First-principles data

SrCaCd$_2$Br$_8$, two-dimensional crystal
functional: hybrid DFT (HSE06)
remark: doubtful: it includes the strain energy of another functional's geometry
mixing energy relative to isostructural CaCdBr$_4$ and SrCdBr$_4$ sheets: 0.885 meV per atom